First-principles data

TaMoSe3Te (P3m1), Sb substituting for Se (site 2 of 3), 16.7% Sb by MS2 => DOS within ~0.4 eV of E_F 0.383 states/eV per atom
nickel germanide, slab cut parallel to the (010) plane, t ≈ 10 Å, outermost Ni atoms replaced with Pt by LDA => WF 5.15 eV